| compound | system | theory | remark | energy of the initial state relative to the neutral dangling bond alone, H2 in the gas and a hole at the valence edge of Si [eV] |
|---|---|---|---|---|
| •Si≡O_3 centre near the Si(001)/SiO2 interface (model 4) | 3.8 Å into the amorphous SiO2 from interface 1, total charge +1, reaction: Si-H + H on an anion → bare Si + H2 | hybrid DFT (HSE06) | one path at one site in one model; the bonds that change differ from those named; the reactants have a lower arrangement; this method missed its lab check | -0.98 |